Simulation summary

crystal & space group & case & functional & remark & result \\
\hline
quartz (SiO2) & P3221 & (F_i–S_O) defect complex, charge 0, spin 1/2, about C1 symmetry, nucleus: O with 2 Si at 1.61 to 1.62 Å, 3.19 Å from the atom with the most spin & r²SCAN on HSE06 geometries & in a test radical the isotropic part was over 25% off the all-electron value & a_iso(¹⁷O) -7.03 MHz; anisotropic part b of the ¹⁷O hyperfine interaction (A∥ = a_iso + 2b) -1.78 MHz \\
reaction Cu(hfac)(vtms)* → Cu(hfac)* + vtms* on Al-terminated θ-CuAl2(001) precovered with 21.9 Cu per nm² & - & 1.83 nm² cell, hfac: hexafluoroacetylacetonate, vtms: vinyltrimethylsilane, SiC5H12 & harmonic transition-state theory on rev-vdW-DF2 & this method missed its lab check on clean surfaces' barriers; the surface itself rearranges; the layer rearranges into a lower form than its reference; it may split as it lands; counts from the reactant's rearranged layer; the layer is metastable; may be too fast, as any rise to the separated fragments isn't counted & lg(k_fwd/s⁻¹) at 200 °C 10.5; lg(k_fwd/s⁻¹) at 300 °C 10.9; lg(k_fwd/s⁻¹) at 400 °C 11.1 \\
bare α-Al2O3(1-102) & - & ordered monolayer of the carboxylic acid C11H5F17O2 (R-COOH → RCOO* + H*, R = 1H,1H,2H,2H-perfluorodecyl, H* on a surface anion), 2.74 molecules per nm², 2 per cell & rev-vdW-DF2 & - & number of gauche dihedrals in the tail chains 2 per cell; average number of bonds formed with the substrate 2 per molecule; mean O_ads–Al_surf bond length 1.92 angstrom \\
CH3CH2I(ads) → C2H5(ads) + I(ads) on acetylacetonate-covered Ru(0001) (2.5 ligands/nm²) & - & 1.59 nm² cell, acac: acetylacetonate & harmonic transition-state theory on RPBE//rev-vdW-DF2 & the reactant is unbound in this method, so this means little & lg(k_fwd/s⁻¹) at 200 °C 7.2; lg(k_fwd/s⁻¹) at 300 °C 8.2; lg(k_fwd/s⁻¹) at 400 °C 8.9 \\
a single Ir adatom at an A step (with a square microfacet) of Hf(0001) & - & - & r²SCAN+rVV10 & this method missed its lab check on metal adatoms; the program warned about an electronic state; the slab's magnetism may be an artefact & adsorption energy of the adatom attached to the step from the lower terrace, free-atom reference (negative = bound) -9.452 eV \\
reaction Al(CH3)3* → Al(CH3)2* + CH3* on Al-terminated γ-TiAl(110) precovered with 4.4 N(CH3)2 per nm² & - & slab area 1.37 × 10⁻¹⁴ cm² per cell & harmonic transition-state theory on optB88-vdW//rev-vdW-DF2 & the same calculation in rev-vdW-DF2 missed its lab check on clean surfaces' barriers; the layer rearranges into a higher form than its reference, and a lower one may exist; the saddle has no imaginary mode on a rigid slab & log10 of the backward rate constant in site⁻¹ s⁻¹ at 300 °C and unit coverages 0.2 \\
AlSb (F-43m) with Mg on 1.56% of the Al sites (2.7×10²⁰ cm⁻³) & - & periodic array of neutral dopants, at the undoped r2SCAN+rVV10 lattice, no spin-orbit coupling & r²SCAN & not checked against measurements & number of free holes per dopant atom 1 \\
In-Ga-Zn oxide (amorphous, 1:2:1 metal atomic ratio) & - & O atom (bonded to 3 Ga; 3.17 Å from the defect) at an O vacancy (charge +2; the missing O was bonded to 2 Ga and 1 Zn; nearest metals Zn at 2.1 Å, Ga at 2.3 Å, Ga at 2.9 Å, Ga at 3.0 Å and Zn at 3.7 Å) & r²SCAN & such values missed their lab check; a learned potential made the glass & electric quadrupole coupling constant C_Q of the O-17 nucleus 3.40 MHz; EFG asymmetry parameter η 0.41 \\
one O atom on free-standing monolayer h-BN with a four-atom hole (one N and its three neighbours) & - & in its deepest site & HSE06-D3(BJ) on r²SCAN+rVV10 geometries & bonds of the sheet break open & total magnetic moment 2 μ_B; magnitude of the largest atomic moment opposing the main one, in its PAW sphere 0.40 μ_B; largest local magnetic moment (magnitude, within the PAW sphere) 0.48 μ_B; theoretical E_gap(Γ) for a sheet supercell of 68 atoms 0.82 eV \\
amorphous ternary oxide containing indium and gallium in a mole ratio of 1 to 5 & - & O atom (bonded to 1 In and 2 Ga; 3.25 Å from the defect) at interstitial H (charge +1; as a hydroxyl; nearest metals Ga at 2.4 Å, Ga at 2.6 Å, Ga at 2.7 Å, In at 2.8 Å and In at 2.9 Å) & LAK on r²SCAN geometries & such values missed their lab check; a learned potential made the glass & electric quadrupole coupling constant C_Q of the O-17 nucleus 4.76 MHz \\
gas-phase ligand-exchange reaction PtF6 + TiCl4 → PtClF5 + TiCl3F & - & - & ωB97M-V//ωB97X-D3(BJ) & not checked against measurements; strong spin-orbit coupling is left out & transition-state enthalpy relative to the separated reactants at 298 K for the triplet pathway -64.4 kJ mol⁻¹ \\
clean Si(001)-2×1 at an in-plane strain of −1.5% & - & reaction Sb (adatom) + Si (top layer) → Sb (top layer) + Si (adatom) (an adatom's exchange into the top layer), slab model with a 2.29 nm² lateral cell & r²SCAN+rVV10 & - & difference in zero-point energy between products and reactants (products minus reactants) 0.01 eV \\
cubic diamond (C) & - & W_C, charge -1, spin 1/2, about D2d symmetry, nucleus: C with 4 C at 1.52 to 1.54 Å, 5.06 Å from the atom with the most spin, mean of 4 alike & HSE06 & - & ¹³C hyperfine A-tensor eigenvalue closest to zero 3.21 MHz; ¹³C hyperfine tensor eigenvalue with the second-largest absolute value 3.22 MHz; ¹³C hyperfine tensor eigenvalue with the largest absolute value 3.66 MHz; core-polarization correction to the ¹³C Fermi-contact hyperfine coupling 0.05 MHz \\
bixbyite In2O3 & Ia-3 & Si on In's site next to Zn on In's site, charge 0, C1 symmetry, local vibrational mode: the highest of 4 found about its light atoms, mainly a stretch of O-Si & r²SCAN & its lab check passed, but had no case like this; the structure may be metastable in r2SCAN & harmonic vibrational wavenumber 813 cm-1; harmonic frequency with the defect's ²⁸Si replaced by ³⁰Si 801 cm-1; harmonic vibrational frequency with ¹⁸O substituted for ¹⁶O at an O site 1.66 Å from the defect Si atom 797 cm-1 \\
bare iridium (111) substrate & - & band of the antisymmetric C-H stretch of CH3 bonded to Ir (2 modes per cell) at the reacting site after the step SiMe3* → SiMe2* + Me* (earlier: SiMe3(NMe2) dissociates at its bond to NMe2), computational cell 1.0 nm² in area & rev-vdW-DF2 & the product may have lower forms & mean bond length ⟨r⟩ of the stretching bonds 1.101 angstrom \\
zircon-type HfSiO4 & - & (V_Hf–Ti_Hf) defect complex, charge -1, spin 1/2, about C1 symmetry, nucleus: Ti with 7 O at 1.81 to 2.15 Å, part of the defect, 4.0 Å from the atom with the most spin & PBEsol on HSE06 geometries & this charge is never the stable one & spin-up minus spin-down electron count in the atom's Voronoi cell -0.001 electrons \\